compound, symmetry, functional, remark, mixing energy relative to Cd4Hg2S3Te3 and Cd4Hg2S3Se3 in the Cm structure [meV/atom]
Cd4Hg2S3Te2Se, Cm, SCAN, doubtful: it includes the strain energy of another functional's geometry, 9.353